Computed values

According to HSE06, TlRuO3 in R-3 has an atomic volume of 19.6 Å3/atom.